Within GGA-PBEsol, a neutral La vacancy (site 3 of 3) in La5InAl4 [P4/mmm] (40-atom cell, from the pure elements) is found to have a defect formation energy of 1.79 eV. Within vdW-DF2, a neutral Ti vacancy (site 3 of 4) in Ti4VAl2C3 [R3m] (40-atom cell, from the pure elements) (remark: doubtful: it includes the strain energy of another functional's geometry) is found to have a defect formation energy of 3.55 eV. Within SevenNet-0 (machine-learned potential), a neutral interstitial Cu atom in AcHgO6I [P312, trigonal] (27-atom cell, from the pure elements) is found to have a defect formation energy of 1.69 eV. Within SevenNet-0 (machine-learned potential), a neutral Nb monovacancy (3-fold site) in Nb2VWC3 [R3m, rhombohedral] (28-atom cell, from the pure elements) is found to have a defect formation energy of 2.98 eV. Within GGA-PBEsol, neutral interstitial Te in KInTe2 [I4/mcm, tetragonal] (32-atom cell, from the pure elements) is found to have a defect formation energy of 1.48 eV. Within r²SCAN, a neutral N monovacancy in CaPtN [P4_2/mmc, tetragonal] (24-atom cell, from the pure elements) (remark: doubtful) is found to have a defect formation energy of 1.38 eV. A neutral Li vacancy in Cs2Li2ThSe4 [C2/m] (27-atom cell, from the pure elements) was studied in TM (remark: doubtful: it includes the strain energy of another functional's geometry), where its defect formation energy equals 3.28 eV. Within SCAN, a neutral Os monovacancy in Ba2OsH6 [Fm-3m, cubic] (36-atom cell, from the pure elements) (remark: doubtful: it includes the strain energy of another functional's geometry) is found to have a defect formation energy of 5.94 eV. Neutral Nb on the Ru site (site 2 of 2) in Nb5Ru3 [P4/mmm, tetragonal] (32-atom cell, Ru-rich) was studied in r²SCAN, where its defect formation energy equals -0.25 eV. A neutral Zn monovacancy (site 1 of 3) in Zr4NbZn5 [P4/mmm, tetragonal] (40-atom cell, from the pure elements) was studied in r2SCAN+SOC (remark: doubtful: it includes the strain energy of another functional's geometry), where its defect formation energy equals 1.90 eV. Within PET-OMat-S (machine-learned potential), neutral Au on the Cu site (site 2 of 7) in AuCu14Al [Amm2, orthorhombic] (48-atom cell, from the pure elements) is found to have a defect formation energy of -0.04 eV. A neutral Fe monovacancy (4-fold site) in TaV2Fe3 [P4/mmm, tetragonal] (24-atom cell, from the pure elements) was studied in PET-OMat-S (machine-learned potential), where its defect formation energy equals 1.83 eV.